Computed values

amorphous multicomponent oxide with In, Ga and Zn cations in a mole ratio of 1:1:2, In atom (neighbours O at 2.10, 2.13, 2.15, 2.16 and 2.18 Å; nearest metal Ga at 2.99 Å; 3.16 Å from the defect) at interstitial H (charge 0; as H on metal; nearest metals Zn at 1.7 Å, Zn at 1.7 Å, Ga at 2.7 Å, Zn at 3.1 Å and In at 3.2 Å) by r²SCAN (remark: a learned potential made the glass; the structure isn't a minimum in HSE06; this form is never the stable one in HSE06) => spin-up minus spin-down s-electron count in the atomic PAW sphere -0.002 electrons, p contribution to the atom's net spin in its projector augmented-wave (PAW) sphere -0.003 electrons, on-site d spin population (PAW sphere) 0.001 electrons
amorphous Ga-Zn oxide (Ga:Zn = 1:2), O atom (neighbours Ga at 1.83 Å (which has 4 O), Zn at 1.93 Å (4 O), Zn at 2.00 Å (4 O); 2.56 Å from the defect) at interstitial H (charge 0; as H on metal; nearest metals Zn at 1.9 Å, Zn at 1.9 Å, Zn at 2.8 Å, Ga at 2.9 Å and Ga at 3.4 Å) by LAK on r²SCAN geometries (remark: a learned potential made the glass; the structure isn't a minimum in HSE06; this form is never the stable one in HSE06) => spin-up minus spin-down s-electron count in the atomic PAW sphere 0.001 electrons, p contribution to the atom's net spin in its projector augmented-wave (PAW) sphere 0.044 electrons
amorphous multicomponent oxide with In, Ga and Zn cations in a mole ratio of 2:1:3, Zn atom (neighbours O at 1.90, 1.94 and 2.09 Å; H at 1.70 Å; nearest metal In at 3.04 Å; 1.7 Å from the defect) at an O vacancy holding one H (charge 0; as H on metal; the missing O was bonded to 2 In and 1 Zn; nearest metals Zn at 1.8 Å, In at 2.1 Å, In at 2.3 Å, In at 3.4 Å and Zn at 3.4 Å) by HSE06 on r²SCAN geometries (remark: a learned potential made the glass; it may ionize in a larger cell; this form is never the stable one in HSE06) => spin-up minus spin-down s-electron count in the atomic PAW sphere 0.010 electrons, p contribution to the atom's net spin in its projector augmented-wave (PAW) sphere 0.012 electrons, on-site d spin population (PAW sphere) 0.003 electrons
amorphous multicomponent oxide with In, Ga and Zn cations in a mole ratio of 1:3:6, Zn atom (neighbours O at 1.96, 2.01, 2.15, 2.20 and 2.41 Å; H at 1.81 Å; nearest metal Zn at 2.82 Å; 1.81 Å from the defect) at interstitial H (charge 0; as H on metal; nearest metals Zn at 1.8 Å, Zn at 1.8 Å, Ga at 2.9 Å, Ga at 2.9 Å and Zn at 3.2 Å) by r²SCAN (remark: a learned potential made the glass; the structure isn't a minimum in HSE06; this form is never the stable one in HSE06) => spin-up minus spin-down s-electron count in the atomic PAW sphere -0.004 electrons, p contribution to the atom's net spin in its projector augmented-wave (PAW) sphere 0.010 electrons, on-site d spin population (PAW sphere) 0.049 electrons